{"formula": "8-formula-unit perovskite SrHfO3 cell containing 1 Zn in place of Hf and 1 vacant O site", "case": "lowest arrangement found, stress-free, space group P1, pseudocubic axes a ≤ b ≤ c, single domain at 0 K and fixed strain", "xc": "DFT (LDA)", "remark": "the same calculation in r2SCAN+rVV10 missed its lab check", "lowest eigenvalue of ε(0)": 21.7, "intermediate principal static dielectric constant": 25.0, "ε_static (largest eigenvalue)": 27.5}
{"formula": "Al2Sc", "sg": "Fd-3m, cubic", "case": "free-standing [110] NW (diameter 1.19 nm), 33 atoms per repeat, as Al22Sc11", "xc": "RPBE on rescaled r²SCAN geometries", "remark": "not checked against measurements", "energy per atom relative to the bulk crystal at 0 K [eV/atom]": 0.520, "excess energy per unit nominal surface area at 0 K [J/m^2]": 1.35}